Calculated properties

## ordered Ge₀.₉₃₇₅Si₀.₀₆₂₅ [Cm], neutral Si(Ge) defect (site 14 of 15), 64-atom cell
HSE06 hybrid DFT results
calculated max. energy gap near EF: 0.668 eV
calculated energy separation between the highest filled and lowest empty states: 0.668 eV

## AuHf₆As₂(10-10) surface [P-62m], 12.8 Å film
SOGGA results
D(E) averaged from about 0.2 eV below to about 0.2 eV above EF: 0.935 states/eV per atom

## LaRuNAs [P4/nmm], (100) surface, 8.1 Å film
HSEsol results
D(E) averaged from about 0.2 eV below to about 0.2 eV above EF: 0.235 states/eV per atom

## NiRu₃Mo₂ [P3m1]
HSE06 hybrid DFT results
remark: doubtful: it includes the strain energy of another functional's geometry
ΔHf: 0.18 eV per atom

## Sc₂GeS [R-3m], As(S) defect, 1 in 7
r2SCAN meta-GGA results
remark: doubtful
energy of substitution: 1.46 eV

## V₃BaO₈ [R-3]
r2SCAN meta-GGA results
D(E) averaged from about 0.4 eV below to about 0.4 eV above EF: 0.090 states/eV per atom
spin polarisation near the Fermi level: 99.06 %
max. atomic spin moment ms: 0.816 Bohr magnetons

## GaZnScCa, slab cut parallel to the (110) plane, about 7 Å thick, with La for the outermost Ca
vdW-DF-cx results
D(E) averaged from about 0.2 eV below to about 0.2 eV above EF: 0.867 states/eV per atom

## PbBa₂B₆O₁₂ [R-3]
DD-PBE0 results
calculated max. energy gap near EF: 6.844 eV
calculated energy separation between the highest filled and lowest empty states: 6.844 eV

## In₆AuPd₅(001) surface [P2/m], 20.9 Å film
HSEsol results
remark: doubtful: it includes the strain energy of another functional's geometry
γ_surf: 1.00 J/m²

## CuIrCl6 [C2/m]
optB88-vdW results
D(E) averaged from about 0.4 eV below to about 0.4 eV above EF: 0.832 states/eV per atom
spin polarisation near the Fermi level: -6.47 %
max. atomic spin moment ms: 0.227 Bohr magnetons

## ordered Sn₂CdTe₂.₅S₀.₅ [Cmmm]
PET-OMat-S (machine-learned potential) results
remark: doubtful: the cell and its end members may not have kept one structure
mixing enthalpy with respect to I4/mmm Sn₂CdS₃ and I4/mmm Sn₂CdTe₃: 21.46 meV atom⁻¹

## AlZn(110) surface [P4/mmm], 6.0 Å film
r2SCAN meta-GGA results
D(E) averaged from about 0.2 eV below to about 0.2 eV above EF: 0.414 states/eV per atom

## NbHf₂C₃ [P-3m1], Ta(Hf) defect, 1 in 8
HSE06 hybrid DFT results
remark: doubtful: it includes the strain energy of another functional's geometry
energy of substitution: 0.56 eV

## GaZrSc₂N [P4/mmm], neutral Va(Zr) defect, 30-atom cell, from the pure elements
mBEEF results
remark: doubtful: it includes the strain energy of another functional's geometry
defect formation enthalpy ΔHf: 1.36 eV

## SnNiCu₂O₄ [P2/m], Mg(Cu) defect (site 1 of 2), 1 in 8
WC results
remark: doubtful: the moment doesn't fit the electron count, so bands are partly filled on this k-mesh
total spin magnetic moment of the cell: 7.743 Bohr magnetons
max. atomic spin moment ms: 1.513 Bohr magnetons

## HfK₂PoO₆ [Fm-3m], Ta(Hf) defect, 1 in 4
r2SCAN meta-GGA results
remark: doubtful
energy of substitution: 0.62 eV

## Al₂Ta₄CN(11-20) surface [P-3m1], 6.0 Å film
DFT-LDA results
remark: doubtful: it includes the strain energy of another functional's geometry
γ_surf: 3.00 J/m²

## Si2GeSn [P3m1], Mg substituting for Sn (next to 3 Ge and 1 Si), 1 in 12
MS1 results
remark: doubtful: it includes the strain energy of another functional's geometry
energy of substitution: 0.52 eV

## IrMgO₄ [P2₁/c]
MACE-MPA-0 (machine-learned potential) results
V/N: 11.2 Å³ per atom

## Re₃Ti₅ [Pmm2]
r2SCAN meta-GGA results
V/N: 15.7 Å³ per atom

## RhZr₄Ge [I422], Sn(Ge) defect, 1 in 4
r2SCAN+SOC results
D(E) averaged from about 0.4 eV below to about 0.4 eV above EF: 0.953 states/eV per atom

## NbVO₄(010) surface [C2/c], 10.0 Å film
DFT (PBEsol) results
magnetization M: 0.33 μB per atom

## ordered Na₂AgP₀.₅Sb₀.₅ [Amm2], neutral Na(Ag) defect, 32-atom cell, from the pure elements
DFT (PBEsol) results
defect formation enthalpy ΔHf: 0.38 eV

## Cu₈AgSe₆ [R-3]
rev-vdW-DF2 results
D(E) averaged from about 0.4 eV below to about 0.4 eV above EF: 0.544 states/eV per atom

## SrGaP [Pnma], (001) surface, 8.7 Å film
HSE06 hybrid DFT results
remark: doubtful: it includes the strain energy of another functional's geometry
γ_surf: 0.68 J/m²

## ZrSc3N4 [Pm-3m], P substituting for N (next to 6 Sc), 1 in 16
DFT (PBEsol) results
energy of substitution: 3.23 eV

## ordered Ta₀.₂₅Nb₀.₇₅Al₃ [P2/m], Ge(Al) defect (site 1 of 6), 1 in 24
r2SCAN+D3(BJ) results
D(E) averaged from about 0.4 eV below to about 0.4 eV above EF: 0.183 states/eV per atom

## CoB2O4 [C2/c], Ga substituting for Co, 12.5% Ga
r2SCAN meta-GGA results
remark: not the ground state; doubtful
calculated max. energy gap near EF: 1.040 eV

## ordered Ti₄Sn₀.₅Ge₀.₅N₂O [Imm2]
r2SCAN meta-GGA results
crystal density: 5.902 g/cm3
mean nearest-neighbour distance: 2.183 Å
cell length a: 3.040 Å
b-axis lattice constant: 23.31 Å
c-axis lattice parameter: 5.260 Å
average distance from Sn to its 12 nearest neighbors: 2.944 Å

## MnCaAsH(100) surface [P4/nmm], 7.6 Å film
DFT (PBEsol) results
E_vac − EF: 3.29 eV

## ordered HfAs₀.₅P₀.₅ [R3m], neutral Cᵢ defect, 52-atom cell
r2SCAN meta-GGA results
D(E) averaged from about 0.4 eV below to about 0.4 eV above EF: 0.198 states/eV per atom

## Ga₂IrCr(110) surface [Fm-3m], 4.3 Å film
DFT (PBEsol) results
D(E) averaged from about 0.2 eV below to about 0.2 eV above EF: 0.678 states/eV per atom
spin polarisation near the Fermi level: 17.91 %
max. atomic spin moment ms: 3.446 Bohr magnetons